DFT results

Task: estimate the r²SCAN result for O₄Tl₃V (Imm2, no. 44).
Answer: density 7.68 g/cm³, energy above competing phases 7 meV/atom and cohesive energy 4.45 eV/atom

Task: estimate the r2SCAN+rVV10 result for CuTa2Te4 (P21/m).
Answer: density 9.22 g/cm³, energy above competing phases 28 meV/atom, cohesive energy 4.75 eV/atom and states at Fermi level 0.37 per eV per atom

Q: What does r²SCAN give for AlC₃La₃ (P2₁/c, no. 14)?
A: The density is 6.05 g/cm³, the energy above competing phases is 182 meV/atom and the cohesive energy is 5.65 eV/atom.

Q: What does r2SCAN+rVV10 give for Ca₂O₄Sn (Pbam, no. 55)?
A: The density is 4.84 g/cm³, the energy above competing phases is -25 meV/atom and the cohesive energy is 5.54 eV/atom.

Task: estimate the r²SCAN result for Dy2Fe12Al5 (R3m).
Answer: density 6.86 g/cm³, energy above competing phases 62 meV/atom and states at Fermi level 0.64 per eV per atom

Task: estimate the r²SCAN result for Ti4SnO10 (P-1).
Answer: density 4.83 g/cm³, energy above competing phases 30 meV/atom and cohesive energy 6.36 eV/atom

Task: estimate the r2SCAN+rVV10 result for Ba₃N₃Os (P6₃/m, no. 176).
Answer: density 6.68 g/cm³

Q: What does r2SCAN+U give for Cu₆Mn₉O₂₀ (P1̄, no. 2)?
A: The density is 5.45 g/cm³ and the energy above competing phases is 22 meV/atom.